Computed values

formula & symmetry & case & method & remark & result \\
\hline
hexagonal GaBNAs & P-6m2 & -1% (0001) biaxial strain & B3PW91 & - & calculated smallest direct gap 1.058 eV \\
orthorhombic BaScCuTe3 & Cmcm & - & r2SCAN-L & - & calculated smallest direct gap 0.731 eV \\
monoclinic ScBiO3 & C2/m & - & DD-r2SCANH & - & calculated smallest direct gap 4.597 eV \\
rhombohedral CsClF6 & R-3m & uniaxial [11-20] strain of +2%, laterally clamped & DFT-PBEsol & - & calculated smallest direct gap 3.446 eV \\
rhombohedral ordered Mg0.5Hg0.5S & R3m & using the MgCdS2 cell parameters & N12 & - & calculated smallest direct gap 1.105 eV \\
cubic SrZrF6 & Fm-3m & - & GW (G₀W₀@r2SCAN) & - & calculated smallest direct gap 10.91 eV \\
stannite-type CuMn2InSe4 & I-42m & -2.25% (001) biaxial strain & B3LYP & - & calculated smallest direct gap 2.101 eV; largest spin moment on one atom 4.457 μB; energy relative to the unstrained cell 4.663 meV/atom; mean in-plane stress, positive in tension -1.287 GPa \\
tetragonal AgScGeS4 & I-4 & - & DFT (LDA) & doubtful: it relaxed to a cell whose proportions differ from the given one's by over 8% & calculated smallest direct gap 1.846 eV \\